First-principles data

Task: estimate the r²SCAN+rVV10 result for the reaction N2H4 → NHNH2* + H* (dissociative adsorption) on ruthenium (0001) surface with a quarter monolayer of oxygen adsorbed at hcp sites in a (2×2) pattern (surface supercell of 1.01 nm²).
Answer: Bader charge of reacting Ru (TS) 0.19 e, Bader charge of reacting O (TS) -1.06 e, Bader charge of reacting N (TS) -0.76 e and Bader charge of reacting H (TS) 0.57 e